Computed values

r2SCAN+rVV10 gives In$_{4}$Ba$_{9}$ (space group I4/m) a mass density of 4.85 g cm⁻³, a decomposition energy (negative if stable) of 14 meV per atom, an atomisation energy per atom of 2.76 eV per atom and a total density of states (TDOS) at E$_{F}$ of 1.23 per eV per atom.